DFT-r2SCAN run on hexagonal Re (P63/mmc), nitrogen interstitial (N_i), N2 partial pressure of 1 bar, provided no compound precipitates (remark: this method missed its lab check on heats of solution) finished: common logarithm of the equilibrium N-to-host atom ratio in solid solution at 100 °C = -7.4, common logarithm of the equilibrium N-to-host atom ratio in solid solution at 400 °C = -6.2, common logarithm of the equilibrium N-to-host atom ratio in solid solution at 800 °C = -5.5
LAK with a full core hole on r2SCAN geometries run on amorphous In-Ga-Zn-O (In:Ga:Zn = 2:3:1), O atom (neighbours Ga at 1.86 Å (which has 4 O), In at 2.13 Å (5 O), In at 2.14 Å (6 O); 3.25 Å from the defect) at an O vacancy (charge +2; the missing O was bonded to 2 In and 1 Ga; nearest metals In at 2.1 Å, In at 2.4 Å, Ga at 2.8 Å, Ga at 3.1 Å and Zn at 3.3 Å), 1 eV broadening applied, energy calibrant: measured ZnO peak (remark: such values missed their lab check; a learned potential made the glass; includes a lasting rearrangement of the glass) finished: oxygen K-edge photoabsorption onset (defined by σ reaching 0.25 Mb) = 531.69 eV, center of gravity of the O K-edge absorption from 528 to 548 eV = 538.53 eV, O K-edge XANES peak energy (peak 1 of 3) = 533.2 eV, O K-edge XAS peak position (peak 2 of 3) = 537.1 eV, energy of the 3rd of 3 peaks in the O K-edge XAS spectrum = 544.3 eV
r2SCAN-D4/SMD//B3LYP-D4 run on aqueous-phase Hf–O bond scission in the cluster model Hf(OH)3–OAl(OH)2(H2O) of doped or mixed HfO2 by a HF + H3O⁺ etchant, pathway with the new ligand coordinating to the metal first, 3 additional explicit waters, preformed etchant complex at 1 mol/L (remark: this method missed its lab check; includes the metal's uptake of water; the metal may hold too few waters; forms with a further bridge, which can be much lower, were left out) finished: relative Gibbs energy of the pre-reactive complex (25 °C, separated reactants as zero) = -118.0 kJ/mol, Gibbs free energy change at 25 °C from the separated reactants to transition state 1 (Hf-F bond-forming step) = -71.1 kJ/mol
TASK run on •N≡Ga3 dangling bond with the N replaced by S, near the interface of SiO2 on polar-face Al0.25Ga0.75N, 1.1 Å deep in Al0.25Ga0.75N, interface 2, N-face (000-1) Al0.25Ga0.75N/SiO2 (remark: one site in one model; a metastable level in HSE06; the defect moves or rebonds away from this site; the same calculation in HSE06 missed its lab check) finished: ε(+2/+1) − E_VBM, Al0.25Ga0.75N = 1.00 eV
RPBE//rev-vdW-DF2 run on reaction Ni(iPr-amd)2* → Ni(CH3CH(CH3)NC(CH3)NC(CH3)CH3)(iPr-amd)* + H* on Al/Ni-terminated NiAl(110) precovered with 12.2 Al per nm², 1.64 nm² cell, iPr-amd: N,N'-diisopropylacetamidinate (remark: the surface itself rearranges) finished: activation energy from the adsorbed reactant = 0.96 eV, energy of the activated complex relative to the reactant in the gas phase = 0.31 eV
r2SCAN+rVV10 run on metal-ferroelectric-metal stack of (001)-oriented P4mm PbTiO3 and Cu(001) electrodes at zero bias, 16 cation planes, lower termination TiO2, upper termination PbO, face-centered cubic Cu epitaxially strained to the film, no intermixing, single domain, P away from the lower interface, planes counted from the lower interface, from which P points away (remark: not checked against measurements; the electrode is strained by up to 8.7%) finished: average atoms-in-molecules (AIM) charge per cation in cation layer 7 = 2.30 e, average atoms-in-molecules (AIM) charge per cation in cation layer 8 = 1.43 e, average atoms-in-molecules (AIM) charge per cation in cation layer 9 = 2.30 e, average atoms-in-molecules (AIM) charge per cation in cation layer 10 = 1.43 e, average atoms-in-molecules (AIM) charge per cation in cation layer 11 = 2.30 e, average atoms-in-molecules (AIM) charge per cation in cation layer 12 = 1.43 e
r2SCAN ΔSCF on r2SCAN+rVV10 geometries run on OH-terminated α-cristobalite SiO2(101) bearing 4.9 single Si–OH groups per square nanometer, Ru atom (in HORu; bonded to O, and to 2 O of the surface) of the adsorbed product of the step O-Ru(EtCp)* + H2O + H2O → O-Ru(OH)* + EtCpH + H2O (earlier: Ru(EtCp)(dmpd) binds at O-H and loses dmpd as Hdmpd; dmpd = 2,4-dimethylpentadienyl), coverage = 0.61/nm2 (remark: not checked against measurements; the product may have lower forms; about the mean of a spin-split line; functionals disagree widely; less sure for a transition metal in a compound) finished: initial-state part of the Ru 3d5/2 shift (relative to Ru bonded to 10 C in gaseous Ru(EtCp)(dmpd)) = 2.72 eV
B3LYP-D4/C-PCM with no outer waters run on [Ni(C2H3O2)3(H2O)3]⁻ dissolved in water, octahedral, triplet, ligand bound by 3 carboxyl O; ligand, in any protonation state: acetate finished: harmonic frequency of the highest-energy normal mode = 3804 1/cm